We ran r²SCAN+rVV10 on one CO2 molecule in amorphous SiO2 (at one cell's bottleneck, in a ring of 9 Si and 9 O atoms, centred 2.19 Å from the nearest atom of the undisturbed glass, closest contact C to O 2.53 Å) (remark: not checked against measurements; a learned potential made the glass) and found that its permeation activation energy E$_P$ (maximum along the most favorable pathway through the glass, measured from the free gas) is 0.65 eV, its diffusion barrier (highest point on the lowest-barrier path through the glass, relative to the lowest-energy site) is 1.23 eV and its zero-point vibrational energy correction to the permeation barrier height is 0.04 eV.